compound & symmetry & system & functional & remark & result \\
\hline
(110)-oriented cubic SnFeMn$_{2}$ surface & #216 & 4.2 Å film & r²SCAN+rVV10 & - & electronic density of states near the Fermi level (within about 0.2 eV) 0.597 states/eV per atom; spin polarization near the Fermi level -50.59 %; largest local magnetic moment (spin contribution) 4.207 μ_B \\
rhombohedral MoTa$_{4}$S$_{10}$ & #160 & - & r2SCAN & - & electronic density of states near the Fermi level (within about 0.4 eV) 0.497 states/eV per atom \\
(110)-oriented tetragonal Pd$_{4}$Pt$_{4}$Fe surface & #139 & 17.4 Å film & HSE06 & doubtful: it includes the strain energy of another functional's geometry & surface energy per unit area 1.7 J m-2 \\
hexagonal Ni$_{2}$Ge & #189 & - & HSE06 & - & electronic density of states near the Fermi level (within about 0.4 eV) 0.217 states/eV per atom \\